Simulation summary

Calculations on ordered Sn0.2Si0.8C [I-4m2, No. 119] (+1.5% equibiaxial strain in (001)) with r2SCAN yield a calculated bandgap energy of 1.5 eV. With r2SCAN, we obtain for LuBiAl2O6 [P4/mmm, No. 123] (using the LaBiAl2O6 cell parameters) a calculated bandgap energy of 3.1 eV. Calculations on ordered Sn0.125Si0.875 [P-4m2, No. 115] with PBE yield an atomic volume of 22 A^3/atom. Calculations on RuPt2Ni3Si3 [Amm2, No. 38] with RPBE (remark: doubtful: it includes the strain energy of another functional's geometry) yield a formation energy from the elements of -0.5 eV/atom. Calculations on CdAlGaS4 [I-4, No. 82] (-2% equibiaxial strain in (110)) with PBEsol (remark: doubtful) yield a d_min(Ga–first shell) of 2.290 angstrom and a largest Ga–ligand distance in the first coordination shell of 2.303 angstrom. Calculations on W7Ru [P-4m2, No. 115] with rVV10 yield a formation energy from the elements of 0.1 eV/atom. With WC, we obtain for ScIn3O6 [R3, No. 146] (-1.5% equibiaxial strain in (0001)) a strain energy Es of 5.586 meV per atom and an average in-plane stress (tensile positive) of -4.768 GPa. With SevenNet-l3i5 (machine-learned potential), we obtain for NiAs-type MnSe [P63/mmc] (+2% biaxial strain in the (0001) plane) a lowest ω_opt(Γ) (< 0 if imaginary) of 118.3 cm⁻¹.